[r²SCAN] BaNd2PdO5 in P4/mbm (remark: 4f levels left out): calculated band gap = 2.7 eV
[r²SCAN+U] SrCo4O8 in C2/m: calculated band gap = 1.5 eV